Simulation summary

Formula, Space group, Case, Theory, Remark, Result
Hg2PbTe3, No. 164, -, r2SCAN meta-GGA, -, mass density 9.071 g/cm³; mean distance to the closest neighbouring atom 3.093 Å; unit-cell parameter a 4.414 Å; c-axis length 10.75 Å; mean bond length between the Pb site and its 6 nearest neighbours 3.200 Å
Ag3Pt6Ru, No. 156, -, r2SCAN meta-GGA, -, theoretical energy gap 0.00 eV
Ni2Ru6Sc3Lu, No. 160, -, PET-OMat-S (machine-learned potential), -, "C44 60.15 GPa; ν_VRH 0.361; speed of sound (longitudinal, polycrystalline) 5.228 km s⁻¹; speed of sound (shear waves, polycrystal) 2.436 km s⁻¹; Debye temperature from elastic constants 324.6 K"
Ga7N2P2Sb3, R3m, -, WC, -, theoretical energy gap 0.00 eV
Al2K2S3Te, No. 5, -, HSE06 hybrid DFT, -, effective mass of electrons 0.30 m_0
SnPtSe4, Imma, -, PET-OMat-S (machine-learned potential), without LO-TO splitting, highest-frequency Γ mode without LO–TO splitting 220 cm^-1
Sn3Cu7, No. 12, -, r2SCAN meta-GGA, -, theoretical energy gap 0.00 eV
Sn4ZnPt3La2, No. 115, biaxially strained by +3% in the (001) plane, DFT (PBEsol), doubtful, energy relative to the unstrained structure 10.51 meV atom⁻¹
AgCo4, I4/m, +1.5% biaxial strain in the (001) plane, PET-OMat-S (machine-learned potential), -, cell volume per atom 12.4 Å³ per atom
Er2CCl2, No. 164, -, r2SCAN+D3(BJ), -, net magnetic moment μ 1.20 μ_B/atom
Cs2MnF6, P-3m1, -1% biaxial strain in the (0001) plane, DFT (PBEsol), -, net magnetic moment μ 0.33 μ_B/atom
TaMg2O3, No. 164, -, SevenNet-0 (machine-learned potential), -, C11 287.1 GPa; C12 196.2 GPa; C13 110.7 GPa; C33 314.1 GPa; C44 12.97 GPa